gas-phase abstraction by OH from Co(acetylacetonate)2, giving Co(CH$_{3}$C(O)CHC(CH$_{2}$)O)(acetylacetonate) + H$_{2}$O, acac: acetylacetonate by ωB97X-D3(BJ) => C-H distance (reacting bond in the first reactant) 1.10 Å, C-H Mayer bond order (reacting bond in the first reactant) 0.95, Hirshfeld charge on the Co in the first reactant 0.43 e, Hirshfeld charge on the C at the reaction site in the first reactant -0.12 e